{"formula": "zinc-blende InP", "sg": "F4̄3m", "case": "Sb_In defect", "xc": "r2SCAN+rVV10", "nearest-neighbor Sb-P distance (charge state +1) [angstrom]": 2.59, "Sb dopant offset from the lattice site at q = +1 [angstrom]": 0.09, "nearest-neighbor Sb-P distance (charge state 0) [angstrom]": 2.62, "Sb dopant offset from the lattice site at q = 0 [angstrom]": 0.45}